r²SCAN+rVV10 run on C10H13ClN3O3P in P-1 finished: volume = 10 Å³ per atom